Simulation summary

Crystal  Space group  Functional  ρ [g/cc]  Average nearest-neighbor distance ⟨dNN⟩ [Å]  Unit-cell edge length a [Å]  b lattice parameter [Å]  Length of lattice vector c [Å]  Mean nearest-neighbour (NN) distance of barium for a coordination number of 18 [Å]
Ba2SrAu3Zn6Ga3  Fmm2, no. 42  DFT (r2SCAN)  7.921  2.758  6.383  19.25  10.61  3.543